DFT results

AlMgSi in Pnma (r2SCAN-optimized geometry with lattice parameters b < a < c) was studied in r²SCAN, where its ballistic conductance per area (across the (111) plane) equals 0.566 ×10¹⁵ S/m².

Within GGA-PBEsol, InPd<sub>2</sub>Hf<sub>2</sub> in P4/mbm (remark: not checked against measurements; the lattice has imaginary phonons at 295 K in one or more functionals) is found to have a ballistic conductance per area (across the (001) plane) of 0.718 ×10¹⁵ S/m², a ballistic conductance per area (across the (100) plane) of 0.304 ×10¹⁵ S/m², a ballistic conductance per area (across the (110) plane) of 0.279 ×10¹⁵ S/m², a ballistic conductance per area (across the (101) plane) of 0.666 ×10¹⁵ S/m², a ballistic conductance per area (across the (111) plane) of 0.627 ×10¹⁵ S/m² and a ballistic conductance per area (mean over all planes) of 0.466 ×10¹⁵ S/m².

Within LAK, AlTiAu<sub>2</sub> in Fm-3m (remark: not checked against measurements; the lattice has imaginary phonons at 295 K in one or more functionals) is found to have a ballistic conductance per area (across the (001) plane) of 0.535 ×10¹⁵ S/m², a ballistic conductance per area (across the (110) plane) of 0.552 ×10¹⁵ S/m², a ballistic conductance per area (across the (111) plane) of 0.587 ×10¹⁵ S/m² and a ballistic conductance per area (mean over all planes) of 0.559 ×10¹⁵ S/m².

CuPtAsS2 in Cmc21 (r2SCAN structure, axes a < c < b) was studied in r²SCAN (remark: its Fermi surface is small, so slight doping could change this greatly; it has a gap, or nearly one, in some functional, so may be no metal), where its ballistic conductance per area (across the (001) plane) equals 0.0182 ×10¹⁵ S/m², its ballistic conductance per area (across the (100) plane) equals 0.0212 ×10¹⁵ S/m², its ballistic conductance per area (across the (010) plane) equals 0.0156 ×10¹⁵ S/m², its ballistic conductance per area (across the (110) plane) equals 0.0210 ×10¹⁵ S/m², its ballistic conductance per area (across the (101) plane) equals 0.0205 ×10¹⁵ S/m² and its ballistic conductance per area (across the (011) plane) equals 0.0179 ×10¹⁵ S/m².

Within GGA-PBEsol, FeB-type YNi in Pnma (r2SCAN structure, axes b < c < a) is found to have a ballistic conductance per area (across the (111) plane) of 0.521 ×10¹⁵ S/m².

B2 CuPd in Pm-3m was studied in RPBE (remark: not checked against measurements), where its ballistic conductance per area (across the (001) plane) equals 0.797 ×10¹⁵ S/m², its ballistic conductance per area (across the (110) plane) equals 0.696 ×10¹⁵ S/m², its ballistic conductance per area (across the (111) plane) equals 0.732 ×10¹⁵ S/m² and its ballistic conductance per area (mean over all planes) equals 0.738 ×10¹⁵ S/m².

Hg<sub>7</sub>K<sub>2</sub> in P-3m1 (crystal structure from r2SCAN) was studied in r2SCAN+SOC, where its ballistic conductance per area (across the (0001) plane) equals 0.286 ×10¹⁵ S/m², its ballistic conductance per area (across the (10-10) plane) equals 0.304 ×10¹⁵ S/m², its ballistic conductance per area (across the (11-20) plane) equals 0.312 ×10¹⁵ S/m² and its ballistic conductance per area (across the (10-11) plane) equals 0.319 ×10¹⁵ S/m².

Within r2SCAN+SOC, LaRu2As2 in I4/mmm (r2SCAN structure) is found to have a ballistic conductance per area (across the (001) plane) of 0.662 ×10¹⁵ S/m², a ballistic conductance per area (across the (100) plane) of 0.387 ×10¹⁵ S/m², a ballistic conductance per area (across the (110) plane) of 0.372 ×10¹⁵ S/m², a ballistic conductance per area (across the (101) plane) of 0.447 ×10¹⁵ S/m² and a ballistic conductance per area (across the (111) plane) of 0.413 ×10¹⁵ S/m².

SnPdY in Pnma (r2SCAN-optimized geometry with lattice parameters b < a < c) was studied in r²SCAN, where its ballistic conductance per area (across the (111) plane) equals 0.428 ×10¹⁵ S/m².

Within r2SCAN+SOC, half-Heusler BiNiMg (remark: not checked against measurements) is found to have a ballistic conductance per area (across the (001) plane) of 0.562 ×10¹⁵ S/m², a ballistic conductance per area (across the (110) plane) of 0.583 ×10¹⁵ S/m², a ballistic conductance per area (across the (111) plane) of 0.617 ×10¹⁵ S/m² and a ballistic conductance per area (mean over all planes) of 0.590 ×10¹⁵ S/m².

TlPd<sub>2</sub>Li in I4/mmm (crystal structure from r2SCAN) was studied in HSE, where its ballistic conductance per area (across the (001) plane) equals 0.833 ×10¹⁵ S/m², its ballistic conductance per area (across the (100) plane) equals 0.452 ×10¹⁵ S/m², its ballistic conductance per area (across the (110) plane) equals 0.522 ×10¹⁵ S/m², its ballistic conductance per area (across the (101) plane) equals 0.578 ×10¹⁵ S/m² and its ballistic conductance per area (across the (111) plane) equals 0.552 ×10¹⁵ S/m².

MgPd5P in P4/mmm was studied in RPBE (remark: not checked against measurements), where its ballistic conductance per area (across the (001) plane) equals 0.436 ×10¹⁵ S/m², its ballistic conductance per area (across the (100) plane) equals 0.328 ×10¹⁵ S/m², its ballistic conductance per area (across the (110) plane) equals 0.353 ×10¹⁵ S/m², its ballistic conductance per area (across the (101) plane) equals 0.394 ×10¹⁵ S/m², its ballistic conductance per area (across the (111) plane) equals 0.392 ×10¹⁵ S/m² and its ballistic conductance per area (mean over all planes) equals 0.398 ×10¹⁵ S/m².

Within LAK, 1T-Nb2CS2 in P-3m1 (r2SCAN structure) (remark: without dispersion, so weakly bound layers or chains may lie too far apart) is found to have a ballistic conductance per area (across the (0001) plane) of 0.0820 ×10¹⁵ S/m², a ballistic conductance per area (across the (10-10) plane) of 0.480 ×10¹⁵ S/m², a ballistic conductance per area (across the (11-20) plane) of 0.488 ×10¹⁵ S/m² and a ballistic conductance per area (across the (10-11) plane) of 0.459 ×10¹⁵ S/m².

Pd<sub>2</sub>LuSi<sub>2</sub> in I4/mmm was studied in TASK (remark: not checked against measurements), where its ballistic conductance per area (across the (001) plane) equals 0.832 ×10¹⁵ S/m², its ballistic conductance per area (across the (100) plane) equals 0.581 ×10¹⁵ S/m², its ballistic conductance per area (across the (110) plane) equals 0.555 ×10¹⁵ S/m², its ballistic conductance per area (across the (101) plane) equals 0.632 ×10¹⁵ S/m², its ballistic conductance per area (across the (111) plane) equals 0.576 ×10¹⁵ S/m² and its ballistic conductance per area (mean over all planes) equals 0.676 ×10¹⁵ S/m².

B2 ZnAu was studied in r²SCAN (remark: not checked against measurements; the lattice has imaginary phonons at 295 K in one or more functionals), where its ballistic conductance per area (across the (001) plane) equals 0.911 ×10¹⁵ S/m², its ballistic conductance per area (across the (110) plane) equals 0.892 ×10¹⁵ S/m², its ballistic conductance per area (across the (111) plane) equals 0.928 ×10¹⁵ S/m² and its ballistic conductance per area (mean over all planes) equals 0.905 ×10¹⁵ S/m².

YZn5 in P6/mmm (r2SCAN structure) was studied in LAK, where its ballistic conductance per area (across the (0001) plane) equals 0.490 ×10¹⁵ S/m², its ballistic conductance per area (across the (10-10) plane) equals 0.491 ×10¹⁵ S/m², its ballistic conductance per area (across the (11-20) plane) equals 0.512 ×10¹⁵ S/m² and its ballistic conductance per area (across the (10-11) plane) equals 0.551 ×10¹⁵ S/m².